First-principles data

- gaseous CH3C(O)CHCO: ωB97M-V//ωB97X-D3(BJ) (remark: not checked against measurements) AEA 0.68 eV
- gaseous WCp2H2, name: bis(cyclopentadienyl)dihydridotungsten: ωB97M-V//ωB97X-D3(BJ) (remark: not checked against measurements; the ion is at best metastable) AEA -0.77 eV, anion VDE 0.71 eV
- gaseous GaH3(NH3), name: amminetrihydridogallium: r2SCAN-D4//ωB97X-D3(BJ) (remark: not checked against measurements; the ion is at best metastable; a dipole-bound anion wouldn't show in this basis) AEA (anion consists of loosely bound fragments) -0.22 eV
- gaseous IrO(OH)2, name: dihydroxooxoiridium: ωB97M-V//ωB97X-D3(BJ) (remark: not checked against measurements; a ground state's spin is unsure) AEA 1.85 eV, anion VDE 2.94 eV
- gaseous Ru(C6H6)(cod), name: (benzene)(1,5-cyclooctadiene)ruthenium: B2GP-PLYP-D3(BJ)//ωB97X-D3(BJ) (remark: not checked against measurements; the ion is at best metastable) AEA -0.49 eV, anion VDE 0.17 eV
- gaseous GaMe2(OAc), name: (acetato)dimethylgallium: B2GP-PLYP-D3(BJ)//ωB97X-D3(BJ) (remark: not checked against measurements; the ion is at best metastable) EA (adiabatic, to the rearranged anion) -0.19 eV, vertical detachment energy of the rearranged anion 1.70 eV
- gaseous CF3SO2: ωB97M-V//ωB97X-D3(BJ) (remark: not checked against measurements) AEA 3.48 eV
- gaseous Al(EtCp)Me2, name: (ethylcyclopentadienyl)dimethylaluminium: PBE0-D3(BJ)//ωB97X-D3(BJ) (remark: not checked against measurements; the ion is at best metastable) EA (adiabatic, to the rearranged anion) 0.03 eV, vertical detachment energy of the rearranged anion 1.15 eV
- gaseous SiH(OSiMe3), name: hydrido(trimethylsiloxo)silicon: ωB97M-V//ωB97X-D3(BJ) (remark: not checked against measurements) AEA 0.43 eV
- gaseous InMe2(Me-amd), name: (N,N'-dimethylacetamidinato)dimethylindium: PBE0-D3(BJ)//ωB97X-D3(BJ) (remark: not checked against measurements; the ion is at best metastable) EA (adiabatic, to the rearranged anion) -0.35 eV, vertical detachment energy of the rearranged anion 1.75 eV
- gaseous CuCp(CO), name: carbonyl(cyclopentadienyl)copper: ωB97M-V//ωB97X-D3(BJ) (remark: not checked against measurements; the ion is at best metastable) AEA -0.15 eV, anion VDE 0.83 eV
- gaseous InH(tBu), name: (tert-butyl)hydridoindium: ωB97M-V//ωB97X-D3(BJ) (remark: not checked against measurements) AEA 1.41 eV